Simulation summary

| Formula | Space group | Method | Remark | Result | expt. |
|---|---|---|---|---|---|
| B2 ScCd | Pm-3m | the RPA on formation and cohesion (on PBEsol's orbitals) | - | ACFDT-RPA formation energy -0.33 eV per atom; cohesive energy in the random-phase approximation 2.61 eV per atom | - |
| BaHgSn | No. 194 | the RPA on formation and cohesion (on PBEsol's orbitals) | from white Sn | ACFDT-RPA formation energy -0.68 eV per atom | - |
| NaSbF6 | No. 148 | the RPA on formation and cohesion (on PBEsol's orbitals) | - | ACFDT-RPA formation energy -2.56 eV per atom; cohesive energy in the random-phase approximation 3.47 eV per atom | NaSbF6 (Fm-3m): formation enthalpy = -2060 kJ/mol (298 K) |
| NaSnN | P63mc | the RPA on formation and cohesion (on PBEsol's orbitals) | from white Sn | ACFDT-RPA formation energy -0.18 eV per atom | - |
| Zr2Ir | I4/mcm | the RPA on formation and cohesion (on PBEsol's orbitals) | from hcp Zr | ACFDT-RPA formation energy -0.68 eV per atom | - |
| YNiAl2 | No. 63 | the RPA on formation and cohesion (on PBEsol's orbitals) | - | ACFDT-RPA formation energy -0.67 eV per atom | - |
| sulvanite Cu3VS4 | - | the RPA on formation and cohesion (on PBEsol's orbitals) | - | ACFDT-RPA formation energy -0.64 eV per atom; cohesive energy in the random-phase approximation 3.82 eV per atom | - |
| half-Heusler ScPtSb | F-43m | the RPA on formation and cohesion (on PBEsol's orbitals) | - | ACFDT-RPA formation energy -1.24 eV per atom | - |
| Mg3Ru4Sb3 | No. 139 | the RPA on formation and cohesion (on PBEsol's orbitals) | - | ACFDT-RPA formation energy -0.30 eV per atom; cohesive energy in the random-phase approximation 4.12 eV per atom | - |
| ordered K0.5Na2.5Bi | No. 123 | the RPA on formation and cohesion (on PBEsol's orbitals) | - | ACFDT-RPA formation energy -0.48 eV per atom; cohesive energy in the random-phase approximation 1.84 eV per atom | - |
| LaPd2Si2 | No. 139 | the RPA on formation and cohesion (on PBEsol's orbitals) | - | ACFDT-RPA formation energy -0.93 eV per atom | - |
| PdH | No. 225 | the RPA on formation and cohesion (on PBE's orbitals) | - | ACFDT-RPA formation energy 0.00 eV per atom; cohesive energy in the random-phase approximation 2.94 eV per atom | cohesive energy = 3.29 eV per atom |